formula & symmetry & system & method & result \\
\hline
NaInO$_2$ & No. 166 & - & r2SCAN & shear modulus μ 64 GPa; modulus of elasticity 159 GPa \\
Tl$_2$Pb$_2$Te$_3$ & No. 166 & - & optB86b-vdW & volume 35.0 Å^3/atom \\
Zr2TiSb & I-4 & - & r2SCAN & v$_F$ (rms) 1.34 10⁵ m/s \\
Mg$_2$In & No. 189 & - & PBEsol & bulk resistivity at room temperature 12.3 uOhm cm \\
HfNbS4 & P2/m & wavelength: 633, thickness: 10 & r2SCAN & CIELAB b* 7; CIE 1976 a,b chroma 8; α$_{sol}$ (flat surface) 66 %; light transmittance τ$_v$ of a layer of thickness 10 nm under daylight illumination 47 %; width of the photon-energy range with indefinite permittivity 0.77 eV; absolute reflectance anisotropy between polarizations at 633 nm 16 points \\
ScZrPS & No. 123 & - & PBEsol & logarithmic average phonon frequency ω$_{log}$ 18.0 meV; clean-limit London penetration depth 40 nm; clean-limit coherence length 141 nm; superconducting gap variation over the Fermi surface 57 %; λ$_{ep}$⟨(ħω)²⟩ 322 meV²; superconducting thermodynamic critical field B$_c$ at T = 0 K 44 mT \\
Hf$_2$TaTc$_2$Ir & No. 123 & - & PBEsol & heat of formation -0.67 eV/atom \\
Si$_{17}$N$_{21}$ & No. 12 & - & DD-r2SCANH & energy by which the lowest direct gap exceeds the band gap with the DD-r2SCANH functional 0.79 eV \\